DFT results

Compound; Space group; System; Theory; Remark; Result
zinc blende Si0.5Ge0.5; F-43m; Mn_i, an ordered alloy, charge 0, spin 3/2, about C3v symmetry, nucleus: Si with 4 Ge at 2.38 to 2.40 Å, 4.64 Å from the atom with the most spin, mean of 3 alike; DD-PBE0 on HSE06 geometries; the ground state is unsure; net spin on the atom (in its Voronoi cell) 0.000 electrons
MgO(100), clean surface; -; "band of the Mg-N stretch of N bonded to two C and Mg (mixed with the skeletal bend at N bonded to two C and Mg; motion of the slab's own bonds; one mode per cell) at the reacting site after the step SiMe3(NMe2) → SiMe3* + NMe2*, 1.4 nm² per periodic cell"; rev-vdW-DF2; "not checked against measurements; the product may have lower forms; less sure, as it couples to atoms that were held"; infrared intensity (per cell, field normal to the surface) 36 km/mol
β-gallium(III) oxide; C2/m; H_i-Be_Ga complex, charge +1, spin 1/2, on the Ga site with 4 O at a mean 1.84 Å, about C1 symmetry, nucleus: Ga with 4 O at 1.82 to 1.87 Å, 3.36 Å from the atom with the most spin; r2SCAN on HSE06 geometries; "the isotropic part lacks core polarization; in a test radical the isotropic part was over 25% off the all-electron value"; "isotropic ⁶⁹Ga hyperfine coupling a -32.7 MHz; axial ⁶⁹Ga hyperfine coupling b (A∥ = a + 2b) 0.64 MHz"
clean α-Al2O3(0001) surface; -; Cl atom (bonded to Al of the surface) of reacted SiMe2Cl2 (split into C2H6ClSi (on O) and Cl (on Al)), θ = 0.73 nm⁻²; r2SCAN ΔSCF on r2SCAN+rVV10 geometries; "its lab check passed, but had no case like this; other products may be lower"; core-level Cl 2p3/2 binding energy (from the vacuum level of the adsorbate-free surface, calibrated to one measured line) 203.04 eV